DFT results

At the r2SCAN meta-GGA level, Mn2RuRh9 (space group P4/mmm) shows a field gradient Vzz (Mn) of -0.41 ×10²¹ V/m², a field gradient's asymmetry (Mn) of 0.00, a quadrupole coupling size (Mn) of 3.28 MHz and a highest NQR line (Mn) of 0.985 MHz.
According to r2SCAN+rVV10, TlGeI2Br (space group I4cm) has a field gradient Vzz (I) of 35.7 ×10²¹ V/m², a field gradient's asymmetry (I) of 0.16, a quadrupole coupling size (I) of 593 MHz, a highest NQR line (I) of 177 MHz, a field gradient Vzz (Br) of 32.0 ×10²¹ V/m² and a field gradient's asymmetry (Br) of 0.00.
At the r2SCAN meta-GGA level, sodium strontium orthoborate (space group P21/c) shows a field gradient Vzz (Na) of 1.02 ×10²¹ V/m², a field gradient's asymmetry (Na) of 0.80, a quadrupole coupling size (Na) of 2.57 MHz, a highest NQR line (Na) of 1.42 MHz, a field gradient Vzz (Sr) of 3.93 ×10²¹ V/m² and a field gradient's asymmetry (Sr) of 0.66.
At the r2SCAN meta-GGA level, Sr2GdO4 (space group Pbam) shows a field gradient Vzz (Sr) of -5.58 ×10²¹ V/m², a field gradient's asymmetry (Sr) of 0.02, a quadrupole coupling size (Sr) of 41.2 MHz, a highest NQR line (Sr) of 6.86 MHz, a field gradient Vzz (Gd) of 15.6 ×10²¹ V/m² and a field gradient's asymmetry (Gd) of 0.78.
At the r2SCAN+U level, NiAu2AlO6 (space group C2/c) shows a field gradient Vzz (Ni) of 4.17 ×10²¹ V/m², a field gradient's asymmetry (Ni) of 0.24, a quadrupole coupling size (Ni) of 16.3 MHz, a highest NQR line (Ni) of 8.25 MHz, a field gradient Vzz (Al) of 2.57 ×10²¹ V/m² and a field gradient's asymmetry (Al) of 0.74.
According to r2SCAN meta-GGA, Fe2Ni5Pd5 (space group C2/m) has a field gradient Vzz (Fe) of -1.01 ×10²¹ V/m² and a field gradient's asymmetry (Fe) of 0.13.
At the r2SCAN meta-GGA level, ordered CaIn1.5Ga0.5 (space group Pmm2) shows a field gradient Vzz (Ga) of 5.12 ×10²¹ V/m², a field gradient's asymmetry (Ga) of 0.23, a quadrupole coupling size (Ga) of 21.2 MHz and a highest NQR line (Ga) of 10.7 MHz.
At the r2SCAN+U level, NiRhAsO6 (space group P-31c) shows a field gradient Vzz (As) of 2.47 ×10²¹ V/m², a field gradient's asymmetry (As) of 0.00, a quadrupole coupling size (As) of 18.6 MHz, a highest NQR line (As) of 9.28 MHz, a field gradient Vzz (O) of -9.20 ×10²¹ V/m² and a field gradient's asymmetry (O) of 0.39.
At the r2SCAN meta-GGA level, Ba2Al7Ge (space group P-4m2) shows a field gradient Vzz (Ba) of 2.33 ×10²¹ V/m², a field gradient's asymmetry (Ba) of 0.83, a quadrupole coupling size (Ba) of 13.3 MHz, a highest NQR line (Ba) of 7.38 MHz, a field gradient Vzz (Ge) of -10.8 ×10²¹ V/m² and a field gradient's asymmetry (Ge) of 0.00.
At the r2SCAN meta-GGA level, ZrNb2C2 (space group Immm) shows a field gradient Vzz (Zr) of 13.2 ×10²¹ V/m², a field gradient's asymmetry (Zr) of 0.09, a quadrupole coupling size (Zr) of 56.2 MHz, a highest NQR line (Zr) of 16.8 MHz, a field gradient Vzz (Nb) of -11.6 ×10²¹ V/m² and a field gradient's asymmetry (Nb) of 0.42.
According to r2SCAN meta-GGA, Y4W2Ge3C3 (space group C2/c) has a field gradient Vzz (W) of 13.9 ×10²¹ V/m² and a field gradient's asymmetry (W) of 0.54.
According to r2SCAN meta-GGA, LaCu2ZnAl (space group I-4m2) has a field gradient Vzz (Al) of -1.39 ×10²¹ V/m², a field gradient's asymmetry (Al) of 0.00, a quadrupole coupling size (Al) of 4.93 MHz and a highest NQR line (Al) of 1.48 MHz.
At the r2SCAN meta-GGA level, SrNiCuGa (space group R3m) shows a field gradient Vzz (Sr) of -8.65 ×10²¹ V/m², a field gradient's asymmetry (Sr) of 0.00, a quadrupole coupling size (Sr) of 63.8 MHz, a highest NQR line (Sr) of 10.6 MHz, a field gradient Vzz (Ni) of 4.23 ×10²¹ V/m² and a field gradient's asymmetry (Ni) of 0.00.
At the r2SCAN+rVV10 level, SrI2·6H2O (space group P321) shows a field gradient Vzz (Sr) of 0.12 ×10²¹ V/m², a field gradient's asymmetry (Sr) of 0.00, a quadrupole coupling size (Sr) of 0.882 MHz, a highest NQR line (Sr) of 0.147 MHz, a field gradient Vzz (I) of -11.4 ×10²¹ V/m² and a field gradient's asymmetry (I) of 0.00.
At the r2SCAN+rVV10 level, TiNiBi (space group Pmma) shows a field gradient Vzz (Ti) of 2.44 ×10²¹ V/m², a field gradient's asymmetry (Ti) of 0.80, a quadrupole coupling size (Ti) of 14.6 MHz, a highest NQR line (Ti) of 2.90 MHz, a field gradient Vzz (Ni) of 7.32 ×10²¹ V/m² and a field gradient's asymmetry (Ni) of 0.39.
At the r2SCAN meta-GGA level, CaGeWO6 (space group P-31c) shows a field gradient Vzz (Ca) of -0.67 ×10²¹ V/m², a field gradient's asymmetry (Ca) of 0.00, a quadrupole coupling size (Ca) of 0.666 MHz, a highest NQR line (Ca) of 0.143 MHz, a field gradient Vzz (Ge) of -0.45 ×10²¹ V/m² and a field gradient's asymmetry (Ge) of 0.00.